DFT results

cubic AgSn2(111) [Fm-3m, No. 225], t_film = 7.9 Å; optB86b-vdW (remark: doubtful: it includes the strain energy of another functional's geometry); surface formation energy 0.57 J/m²
rock-salt SnSe [Fm-3m], (110) surface, 10.5 Å film; LAK (remark: doubtful: it includes the strain energy of another functional's geometry); surface formation energy 0.25 J/m²
211 MAX phase Zr2CAl(10-10), t_film = 8.5 Å; DFT (PBEsol); surface formation energy 2.31 J/m²
tetragonal TiCo2Al(110) [P4/mmm, No. 123], t_film = 6.2 Å; DFT (PBEsol); surface formation energy 2.10 J/m²
orthorhombic PtSn4(001) [Ccce, No. 68], t_film = 12.8 Å; DFT (r2SCAN); surface formation energy 0.63 J/m²
rhombohedral InGa4P3As2(11-20) [R3m, No. 160], t_film = 4.0 Å; MACE-MPA-0 (machine-learned potential); surface formation energy 0.54 J/m²
monoclinic TaW5(100) [P2/m, No. 10], t_film = 5.5 Å; optB88-vdW (remark: doubtful: it includes the strain energy of another functional's geometry); surface formation energy 3.88 J/m²
2H-CuGaO2(10-10), t_film = 10.2 Å; DFT-LDA; surface formation energy 0.97 J/m²
orthorhombic HgZnF4(100) [Cmmm, No. 65], t_film = 7.0 Å; PBEsol+D3(BJ); surface formation energy 0.64 J/m²
rhombohedral Ti2CO(11-20) [R-3m, No. 166], t_film = 9.0 Å; DFT-LDA; surface formation energy 3.13 J/m²
α-cristobalite GeO2(001), t_film = 7.3 Å; MACE-MPA-0 (machine-learned potential); surface formation energy 1.35 J/m²
ZrTiO4 [C2/m], (100) surface, 12.1 Å film; MS2 (remark: doubtful: it includes the strain energy of another functional's geometry); surface formation energy 0.88 J/m²
hexagonal MgBi(11-20) [P-6m2, No. 187], t_film = 7.3 Å; DFT (PBEsol); surface formation energy 0.38 J/m²
orthorhombic VNbS4(010) [Cmmm, No. 65], t_film = 8.3 Å; DFT (PBE) (remark: doubtful: it includes the strain energy of another functional's geometry); surface formation energy 0.19 J/m²
cubic NiO(001) [Fm-3m, No. 225], t_film = 8.4 Å; vdW-DF-cx (remark: not the ground state; doubtful: it includes the strain energy of another functional's geometry); surface formation energy 1.28 J/m²
cubic CeS(110) [Fm-3m, No. 225], t_film = 16.1 Å; DFT (PBE); surface formation energy 1.22 J/m²